Calculated properties

amorphous SiO$_{2}$ with 4.1 Si-CH$_{3}$ per nm², one impact of a neutral 5 eV H atom, incident along the normal, aimed at a point 0.1 Å from the highest Si atom, on a line that passes 1.28 Å from H 1.7 Å above the top and 1.40 Å from C 0.8 Å above the top, slab at 0 K, depths below the host's highest atom, negative above it by r²SCAN molecular dynamics (remark: one trajectory, not a mean; a learned potential made the glass) -> distance from the projectile to its nearest atom (at 0.3 fs) 2.84 Å, distance from the projectile to its nearest atom (at 2.3 fs) 2.30 Å, distance from the projectile to its nearest atom (at 4.4 fs) 1.81 Å, distance from the projectile to its nearest atom (at 6.4 fs) 1.45 Å, distance from the projectile to its nearest atom (at 8.5 fs) 1.34 Å, distance from the projectile to its nearest atom (at 10.7 fs) 1.58 Å